PBE gives Na<sub>3</sub>ClI<sub>2</sub> [P-3m1] (biaxial ε<sub>∥</sub> = -1.5%, (0001) plane) a relative change in the (0001) interplanar spacing of 1.280 %.
rev-vdW-DF2 predicts that Ge<sub>2</sub>BiGaTe<sub>5</sub> [P3m1] (biaxial ε<sub>∥</sub> = -3%, (0001) plane) has a relative change in the (0001) interplanar spacing of 2.787 %.
PBE gives BaSrO2 [R-3m] (-1.5% biaxial strain in the (0001) plane) a relative change in the (0001) interplanar spacing of 1.007 %.
r²SCAN+D3(BJ) predicts that ReMo<sub>3</sub>S<sub>8</sub> [P-6m2] (biaxial ε<sub>∥</sub> = -1.2%, (0001) plane) has a relative change in the (0001) interplanar spacing of 0.619 %.
PBEsol gives Ca3Ag3PAs2 [P-6] (+2.4% biaxial strain in the (0001) plane) a relative change in the (0001) interplanar spacing of -1.732 %.
PBEsol predicts that GaBP<sub>2</sub> [P3m1] (biaxial ε<sub>∥</sub> = +1.6%, (0001) plane) has a relative change in the (0001) interplanar spacing of -0.406 %.
rev-vdW-DF2 predicts that MoW<sub>3</sub>Se<sub>4</sub>Te<sub>4</sub> [P3m1] (biaxial ε<sub>∥</sub> = -2%, (0001) plane) has a relative change in the (0001) interplanar spacing of 0.986 %.
PBE predicts that ZrHf<sub>4</sub>C<sub>5</sub> [R-3m] (biaxial ε<sub>∥</sub> = -1%, (0001) plane) has a relative change in the (0001) interplanar spacing of 0.533 %.
PBE gives Al<sub>5</sub>V [R-3c] (biaxial ε<sub>∥</sub> = +1%, (0001) plane) a relative change in the (0001) interplanar spacing of -0.467 %.
PBEsol gives IrMo [R-3m] (biaxial ε<sub>∥</sub> = +3%, (0001) plane) a relative change in the (0001) interplanar spacing of -1.631 %.
PBE predicts that Pt<sub>6</sub>GeSi<sub>2</sub> [P-62m] (biaxial ε<sub>∥</sub> = +1%, (0001) plane) has a relative change in the (0001) interplanar spacing of -1.652 %.
PBE gives layered LiNiO2 [R-3m] (-1.5% biaxial strain in the (0001) plane) a relative change in the (0001) interplanar spacing of 0.962 %.
PBEsol gives zirconium(III) nitride [P6<sub>3</sub>/mmc] (biaxial ε<sub>∥</sub> = -1.6%, (0001) plane) a relative change in the (0001) interplanar spacing of 0.861 %.
PBE predicts that AlHf<sub>4</sub>N<sub>3</sub> [P6<sub>3</sub>/mmc] (biaxial ε<sub>∥</sub> = +1%, (0001) plane) has a relative change in the (0001) interplanar spacing of -0.738 %.
PBE gives SnSi<sub>5</sub>C<sub>6</sub> [P3m1] (biaxial ε<sub>∥</sub> = +0.75%, (0001) plane) a relative change in the (0001) interplanar spacing of -0.164 %.
PBEsol gives Mn<sub>5</sub>Si<sub>3</sub> [P6<sub>3</sub>/mcm] (biaxial ε<sub>∥</sub> = -1.5%, (0001) plane) a relative change in the (0001) interplanar spacing of 1.080 %.